First-principles data

When Hg1 I2 N1 Sb1 (Amm2) is calculated with r2SCAN meta-GGA, the calculated band-gap energy is 1.54 eV.